Computed values

formula, case, theory, remark, "E_sub per O replaced by NH (referenced to the clean slab, NH3 consumed, H2O formed, negative if favored) [eV]"
"freestanding (011)-oriented ZrO2 thin film 8 cation layers thick, cut from the ferroelectric orthorhombic Pca2_1 phase", "polar axis along c, 3 O replaced by NH on each surface per 38 Å² cell", HSE06 on r²SCAN+rVV10 geometries, not checked against measurements; includes the effect of the field from its faces' net charge; the bare film is only metastable, 0.940